According to DD-r2SCAN + one-dimensional multiphonon theory with HSE06 coupling, Be on Si's site next to Mg on Si's site in 4H-SiC (P63mc) (on the hexagonal site of Si and the hexagonal site of Si, net spin 2 μB at charge 0 and 1 μB at charge -1, in a metastable form at charge -1) (remark: the spin is unsure; the carrier changes its orbital on the way; such values missed their lab check badly, and real capture can be far faster) has a direct multiphonon capture cross-section at 300 K (hole capture at charge -1) of 3.3e-15 cm². According to HISS, a Pt-on-Al substitution (Pt_Al) in alpha-Al2O3 (net spin moment: 1 μB for charge +2, 0 μB for charge +1) (remark: such values missed their lab check) has an emission width at 0 K (electron capture at charge +2) of 0.74 eV. At the G₀W₀@r2SCAN + r2SCAN relaxation energies level, the Pt interstitial (Pt_i) in cubic perovskite SrTiO3 (remark: a lower state may be missing; spin-orbit coupling matters here, and is left out; less sure for a partly filled d or f shell; a charge may not be stable; the host's gap is unsure; not converged with the cell's size; not checked against measurements) shows a transition level above valence band (+3/+2) of 0.17 eV. At the dielectric-dependent range-separated hybrid r2SCAN level, Ga adatom on a freestanding 2H-MoTe2 monolayer (remark: such values missed their lab check) shows a transition level above valence band (+1/0) of 1.19 eV, a transition level below conduction band (+1/0) of 0.71 eV and a transition level relative to the vacuum level (+1/0) of -4.21 eV. According to rev-vdW-DF2, an ordered monolayer of the alcohol C10H5F17O (R-OH → RO* + ½ H2, R = 1H,1H,2H,2H-perfluorodecyl) on Ni(111) (clean surface) (molecules packed at 3.21 per nm², 1 to a cell) (remark: not checked against measurements; uncertain by about 0.2 μB) has a change in the ferromagnetic slab's spin moment on coating of 0.1 μB per molecule. At the PBEsol on HSE06 geometries level, a Ti-on-Hf substitution next to a F-on-O substitution (Ti_Hf–F_O) in ordered Hf0.5Zr0.5O2 (Pc) (polar orthorhombic phase, Hf and Zr in alternate (001) planes, charge -1, spin 1, on the O site with 2 Hf and 1 Zr at a mean 2.11 Å, about C1 symmetry, nucleus: Ti with 6 O at 2.16 to 2.40 Å and 1 F at 2.19 Å, part of the defect and with the most spin) (remark: transition-metal guests' couplings missed their lab check; the orbital term is left out, and may be large) shows an axial ⁴⁷Ti hyperfine coupling b (A∥ = a + 2b) of -2.39 MHz. At the r2SCAN+rVV10 level, the band of the bend of OH bonded to Hf and Si (mixed with the Si-O stretch of OH bonded to Si; bend of OH bonded to Si; the higher in wavenumber of 2 such; 2 modes per cell) at the reacting site before the step Hf-O-H* + SiH(NMe2)3 → Hf-O-SiH(NMe2)2* + HNMe2 (earlier: HfCl4 binds at O-H and loses Cl as HCl, then H2O replaces the grafted group's Cl with OH, releasing HCl (three times)) on α-cristobalite SiO2(101) with 4.9 single silanols per nm² (1.6 nm² cell) (remark: such values missed their lab check in r2SCAN+rVV10) shows a harmonic wavenumber of the band's lowest mode of 996 cm-1, a harmonic wavenumber of the band's highest mode of 1015 cm-1, a harmonic wavenumber (as seen by a field normal to the surface) of 996 cm-1 and a harmonic wavenumber (as seen by a field parallel to the surface) of 1005 cm-1. According to RPBE on r2SCAN geometries, the recoil ejection of Zn from the surface of rearranged form of amorphous InGaZnO4 with OH, then modified (OH replaced by Br: 3.4 per nm²) (kick along the outward normal to the Zn atom, which has 3 Zn-O and 1 Zn-Br bonds to the surface and lies 1.80 Å below the highest atom, 1.16 nm² cell at 0 K) (remark: not checked against measurements; a learned potential made the glass) has a frozen-atom removal energy (to take neutral Zn far away with every atom frozen) of 5.66 eV. At the r2SCAN with a full core hole level, the O atom (of those within 4 Å) whose 1s level changes most at an O vacancy (charge +2) in amorphous In-Ga oxide (In:Ga = 2:1) (remark: such values missed their lab check; a learned potential made the glass; some sites aren't minima in HSE06; some sites include a lasting rearrangement of the glass) shows an onset of the O K-edge absorption (where the cross-section reaches 0.25 Mb, with 1 eV broadening, calibrated to ZnO's measured peak, mean over the 5 sites where it's bonded to 3 In) of 531.30 eV, an onset of the O K-edge absorption (where the cross-section reaches 0.25 Mb, with 1 eV broadening, calibrated to ZnO's measured peak, mean over the 6 sites where it's bonded to 3 In and 1 Ga) of 531.60 eV, an onset of the O K-edge absorption (where the cross-section reaches 0.25 Mb, with 1 eV broadening, calibrated to ZnO's measured peak, mean over the 4 sites where it's bonded to 1 In and 2 Ga) of 532.31 eV, a centroid of the O K-edge absorption (over 528 to 548 eV, with 1 eV broadening, calibrated to ZnO's measured peak, mean over 35 sites) of 538.49 eV, a centroid of the O K-edge absorption (over 528 to 548 eV, with 1 eV broadening, calibrated to ZnO's measured peak, lowest of 35 sites) of 537.92 eV and a centroid of the O K-edge absorption (over 528 to 548 eV, with 1 eV broadening, calibrated to ZnO's measured peak, highest of 35 sites) of 538.96 eV. According to harmonic transition-state theory on RPBE//rev-vdW-DF2, the Langmuir–Hinshelwood step Al(CH3)3* + MoF6* → Al(CH3)3F* + MoF5* on Mo(111) (remark: the path may rise further; only an estimate, as no saddle converged; further bonds break past the saddle) has a log10 of the backward rate constant in s⁻¹ (300 °C, per site at unit coverages) of 3.1. According to LC-ωPBE-D3(BJ)/SMD//B3LYP-D4, aqueous-phase scission of the silicon–oxygen bond in SiF3-OSi(OH)3 (a molecular model for SiO2) by H3PO4 (2 additional explicit waters, etchant concentration 1 mol/L, associative mechanism, alternative to the lowest-energy path located) (remark: this method missed its lab check) has a Gibbs energy barrier at 25 °C (largest rise from the reactants or any minimum reached first) of 59.6 kJ/mol. At the LAK + defect scattering theory level, the Si vacancy next to the N interstitial (V_Si–N_i) in NiSi2 (Fm-3m) (in a hole beside the vacant site) (remark: not checked against measurements; the real crystal may never be dilute in its defects) shows a residual resistivity in the dilute limit of 39.6 μΩ cm per at.%.